When interstitial H near the interface of Si2N2O on Si(001) (1.0 Å into the Si from interface 1, bonded to 1 Si at charge +1, bonded to 1 Si at charge -1, Fermi level at the VBM of Si, against H2 molecules) is calculated with r2SCAN meta-GGA (remark: one site in one model; its depth differs with its charge; not checked against measurements), the formation energy (charge -1) is 1.81 eV.
When V_O near the a-HfO₂/a-In₂O₃ interface (in a-In₂O₃ 3.7 Å from interface 1, at a site bound to 3 In, Fermi energy at the a-In₂O₃ valence-band edge, against the isolated O₂ molecule) is calculated with r2SCAN meta-GGA (remark: one site in one model; a lower structure may be missing; not checked against measurements), the formation energy (charge +2) is 0.66 eV.
We ran r2SCAN+rVV10//rev-vdW-DF2 on CH₂C adsorbed on (110)-oriented, Al/Rh-terminated RhAl after prior adsorption of 4.9 AlCl per nm² (slab area 1.01 × 10⁻¹⁴ cm² per cell) (remark: the same calculation in rev-vdW-DF2 missed its lab check on clean surfaces) and found that its formation energy (against CH4(g) and H2(g)) is 3.07 eV and its change in adsorption energy from the clean surface (positive if weaker) is 0.15 eV.
We ran rev-vdW-DF2 on adsorbed atomic H on Ni/Si-terminated, (111)-oriented NiSi predosed with Cl to a coverage of 6.9 × 10¹⁴ atoms/cm² (slab area 1.16 × 10⁻¹⁴ cm² per cell) (remark: this method missed its lab check on clean surfaces; the layer rearranges into a higher form than its reference, and a lower one may exist) and found that its formation energy (against H2(g)) is 0.03 eV and its change in adsorption energy from the clean surface (positive if weaker) is 0.64 eV.
When C2* on CHC-precovered Rh(211), 3.7 CHC nm⁻² (slab area 1.07 × 10⁻¹⁴ cm² per cell) is calculated with rev-vdW-DF2 (remark: this method missed its lab check on clean surfaces), the formation energy (against CH4(g) and H2(g)) is 3.58 eV and the change in adsorption energy from the clean surface (positive if weaker) is 1.14 eV.
When interstitial molecular O₂ in amorphous indium gallium oxide (In:Ga = 1:5) (adjacent to a void, where the 0 charge state is a spin-triplet O₂ molecule with one O coordinated to In at 2.55 Å and the other to no cation, E_F at the conduction band edge, with respect to gaseous O₂) is calculated with HSE06 (relaxed in HSE06) (remark: a learned potential made the glass; not checked against measurements, and a related check on crystals missed; without dispersion; one site in one model), the formation energy (charge -1) is 0.29 eV and the formation energy (charge -2) is -0.50 eV.
We ran rev-vdW-DF2 on CN adsorbed on the Al-terminated NiAl(100) surface (remark: this method missed its lab check) and found that its formation energy (against CH4(g), NH3(g) and H2(g)) is 1.48 eV.
When SiH₃ adsorbed on the Si-terminated Mo₃Si(110) surface precovered with 17.7 Si atoms/nm² (slab area 1.35 × 10⁻¹⁴ cm² per cell) is calculated with optB88-vdW//rev-vdW-DF2 (remark: the same calculation in rev-vdW-DF2 missed its lab check on clean surfaces; the search may have missed a lower arrangement of the layer), the formation energy (against SiH4(g) and H2(g)) is -0.53 eV and the change in adsorption energy from the clean surface (positive if weaker) is 0.45 eV.
When amorphous Ga₂O₃ with one added water molecule (intact or forming two hydroxyl groups) (at a site beside a void where it rests at charge 0 as two hydroxyls, with O bonded to Ga at 1.89 Å, Ga at 2.10 Å, and O bonded to Ga at 1.87 Å, Ga at 1.90 Å, Fermi level at the conduction band minimum, against water vapour) is calculated with HSE06 (relaxed in HSE06) (remark: a learned potential made the glass; not checked against measurements, and a related check on crystals missed; without dispersion; one site in one model; includes a lasting rearrangement of the glass), the formation energy (charge 0) is -0.75 eV.
When an Al vacancy near the pseudomorphic Al₀.₅Ga₀.₅N/GaN(0001) interface (3.5 Å into the Al0.5Ga0.5N from interface 2, the N face, (000-1), of GaN against Al0.5Ga0.5N, at a site bonded to 4 N, Fermi level at the VBM of GaN, against fcc Al) is calculated with HSE06 hybrid DFT (remark: one site in one model; the defect moves or rebonds away from this site; not converged with the cell's size; a hybrid's energy for a metal is a doubtful reference; not checked against measurements), the formation energy (charge +4) is 7.70 eV and the formation energy (charge +3) is 7.59 eV.
When the CH₃O adsorbate on the Ru(0001) slab with a pre-existing adlayer of 1.9 Cp rings/nm² (slab area 1.59 × 10⁻¹⁴ cm² per cell) is calculated with RPBE//rev-vdW-DF2 (remark: the same calculation in rev-vdW-DF2 missed its lab check on clean surfaces), the formation energy (against CH4(g), H2O(g) and H2(g)) is 1.46 eV.
We ran HSE06 hybrid DFT on amorphous gallium zinc oxide (1:1 Ga:Zn) with one O replaced by N (O site, pre-defect bonds 1.86/1.87 Å to Ga and 1.93 Å to Zn, E_F = E_C, vs. ½N₂ and ½O₂) (remark: a learned potential made the glass; not checked against measurements, and a related check on crystals missed; a single hole may be bound too weakly; one site in one model) and found that its formation energy (charge 0) is 4.59 eV.
When interstitial chlorine in amorphous gallium zinc oxide (Ga:Zn = 1:2) (site where it relaxes to chloride at q = -1, with Cl–Zn bonds of 2.31 and 2.33 Å, Fermi level at the CBM, referenced to ½Cl₂) is calculated with DD-PBE0 (remark: a learned potential made the glass; not checked against measurements; one site in one model; includes a lasting rearrangement of the glass), the formation energy (charge -1) is -2.67 eV.
When an interstitial N₂ molecule in amorphous In-Ga-Zn oxide (In:Ga:Zn = 5:1:6) (void-adjacent site where it sits as molecular N₂ in charge state 0, one N bonded to Zn at 2.49 Å and the other to no metal, E_F at the CBM, relative to N₂ gas) is calculated with HISS (remark: a learned potential made the glass; not checked against measurements; without dispersion; one site in one model), the formation energy (charge 0) is 0.84 eV.
We ran optB88-vdW//rev-vdW-DF2 on SiH₂CH₃ adsorption on the Ru/Si-terminated CsCl-type RuSi(110) surface bearing 7.2 Cl per nm² (slab area 0.97 × 10⁻¹⁴ cm² per cell) (remark: the same calculation in rev-vdW-DF2 missed its lab check on clean surfaces; the surface itself rearranges) and found that its formation energy (against CH4(g), SiH4(g) and H2(g)) is -0.54 eV and its change in adsorption energy from the clean surface (positive if weaker) is 0.50 eV.
We ran HISS on N on O's site near the interface of amorphous Al2O3 on amorphous InGaZnO4 (0.6 Å into the amorphous InGaZnO4 from interface 2, at a site bonded to 1 Al + 1 Ga + 1 In, Fermi level at the VBM of amorphous InGaZnO4, against N2 molecules and O2 molecules) (remark: one site in one model; not checked against measurements) and found that its formation energy (charge 0) is 4.94 eV and its formation energy (charge -1) is 7.85 eV.
When SiH₂Cl on Si-terminated tetragonal WSi₂(112) with 18.5 preadsorbed W atoms per nm² (slab area 1.24 × 10⁻¹⁴ cm² per cell) is calculated with r2SCAN+rVV10//rev-vdW-DF2 (remark: the same calculation in rev-vdW-DF2 missed its lab check on clean surfaces; an adsorbed state may be short-lived; the layer is metastable), the formation energy (against SiH4(g), HCl(g) and H2(g)) is -4.16 eV and the change in adsorption energy from the clean surface (positive if weaker) is -2.36 eV.
We ran rev-vdW-DF2 on AlH(CH3) adsorbed on Al/Ru-terminated RuAl(110) (remark: this method missed its lab check) and found that its formation energy (against Al(s) and CH4(g)) is -1.68 eV.
We ran optB88-vdW//rev-vdW-DF2 on SiIN(CH₃)₂ adsorbed on the Si-terminated Mo₅Si₃(110) surface (remark: the same calculation in rev-vdW-DF2 missed its lab check) and found that its formation energy (against CH4(g), NH3(g), SiH4(g), HI(g) and H2(g)) is -0.72 eV.
We ran r2SCAN+rVV10//rev-vdW-DF2 on atomic hydrogen on the Ni-terminated (100) surface of δ-Ni₂Si (lattice axes b < a < c), precovered with 5.7 SiCl per nm² (slab area 1.05 × 10⁻¹⁴ cm² per cell) (remark: the same calculation in rev-vdW-DF2 missed its lab check on clean surfaces) and found that its formation energy (against H2(g)) is -0.32 eV and its change in adsorption energy from the clean surface (positive if weaker) is 0.02 eV.
We ran HSE06 hybrid DFT on an O interstitial defect near the HfO₂–GaN(0001) interface (4.4 Å into the amorphous HfO2 from interface 2, the N face, (000-1), of GaN against HfO2, bonded to 3 Hf + 1 O at charge 0, bonded to 4 Hf at charge -2, Fermi level at the VBM of GaN, against O2 molecules) (remark: one site in one model; not converged with the cell's size; not checked against measurements) and found that its formation energy (charge -1) is 1.87 eV and its formation energy (charge -2) is 2.50 eV.
When H_i point defect near the interface of a-Al₂O₃ on a-SiO₂ (3.6 Å from interface 1 in a-SiO₂, bonded to 1 O for q = +1 and to 1 Si for q = -1, E_F at the VBM of a-Al₂O₃, relative to H₂ molecules) is calculated with HSE06 hybrid DFT (remark: one site in one model; its depth differs with its charge; not checked against measurements), the formation energy (charge +1) is -3.13 eV and the formation energy (charge -1) is 4.60 eV.
We ran r2SCAN meta-GGA on F interstitial in amorphous In-Ga-Zn-O (In:Ga:Zn = 3:1:1) (site where it relaxes to a fluoride ion in charge state -1, F coordinated to two In atoms at 2.11 and 2.24 Å, E_F at the CBM, relative to ½F₂) (remark: a learned potential made the glass; not checked against measurements; one site in one model) and found that its formation energy (charge -1) is -2.91 eV.
When HCO adsorbed on Ir(111) precovered with 1.9 hfac per nm² (1.61 nm² cell, hfac: hexafluoroacetylacetonate) is calculated with rev-vdW-DF2 (remark: this method missed its lab check on clean surfaces), the formation energy (against CH4(g), H2O(g) and H2(g)) is 1.21 eV.
When cyclo[CH(SiH2)CHCHCHCH] adsorbed on Si/Ti-terminated Ti5Si3(0001) is calculated with rev-vdW-DF2 (remark: this method missed its lab check; the program warned about an electronic state; some starts fell apart, so it may be short-lived), the formation energy (against SiH4(g), CH4(g) and H2(g)) is 3.34 eV.
We ran DD-PBE0 on a substitutional fluorine impurity (F_O) in amorphous InGaZnO₄ (original site bonds O–Ga 1.82 Å, O–Zn 2.01 Å, O–In 2.11 Å, E_F = E_CBM, chemical potentials from ½F₂ and ½O₂) (remark: a learned potential made the glass; not checked against measurements; one site in one model; includes a lasting rearrangement of the glass) and found that its formation energy (charge +1) is -0.33 eV.
We ran HISS on tin on the silicon site near the Si₄O₅N₂/silicon(001) interface (1.2 Å into the amorphous Si4O5N2 from interface 2, at a site bonded to 1 N + 3 O, Fermi level at the VBM of Si, against grey Sn and Si) (remark: one site in one model; a hybrid's energy for a metal is a doubtful reference; not checked against measurements) and found that its formation energy (charge -1) is 7.12 eV.
We ran HISS on interstitial H near the interface of amorphous La2O3 on amorphous HfO2 (5.2 Å into the amorphous HfO2 from interface 1, bonded to 1 O at charge +1, bonded to 3 Hf at charge -1, Fermi level at the VBM of amorphous La2O3, against H2 molecules) (remark: one site in one model; not checked against measurements) and found that its formation energy (charge +1) is -2.69 eV and its formation energy (charge -1) is 4.23 eV.
We ran HSE06 hybrid DFT on interstitial carbon near the 4H-SiC(0001)/Al₂O₃ interface (1.7 Å into the amorphous Al2O3 from interface 2, the C face, (000-1), of 4H-SiC against Al2O3, bonded to 1 Al + 2 O at charge 0, bonded to 2 Al + 1 O at charge -4, Fermi level at the VBM of 4H-SiC, against graphite) (remark: one site in one model; includes a wider rearrangement of the stack; its rebonding leaves an atom further out short of a bond; involves a charge that breaks a bond of the interface's own; the defect moves or rebonds away from this site; not converged with the cell's size; not checked against measurements) and found that its formation energy (charge -1) is 3.43 eV.
When interstitial H in amorphous In-Sn oxide (In:Sn = 5:1) (mean over sites, Fermi level at the conduction band minimum, against ½H2) is calculated with HSE06 (relaxed in HSE06) (remark: a learned potential made the glass; not checked against measurements), the formation energy (charge +1) is -1.30 eV and the formation energy (charge -1, counting only the hydride at -1) is 1.59 eV.
We ran r2SCAN meta-GGA on V_Ge near the interface of HfO₂-capped SiO₂ on Si₀.₇₅Ge₀.₂₅(001) strained to Si (7.3 Å into the Si0.75Ge0.25 from interface 4, the lower (001) face of Si0.75Ge0.25 against SiO2, at a site bonded to 1 Ge + 3 Si, Fermi level at the VBM of Si0.75Ge0.25, against Ge) (remark: one site in one model; a nearby site is lower; a lower state of another sort isn't counted; not converged with the cell's size; not checked against measurements) and found that its formation energy (charge +1) is 3.41 eV.
We ran RPBE//rev-vdW-DF2 on CuH on Al/Cu-terminated θ-CuAl₂(101) (remark: the same calculation in rev-vdW-DF2 missed its lab check) and found that its formation energy (against Cu(s) and H2(g)) is -0.11 eV.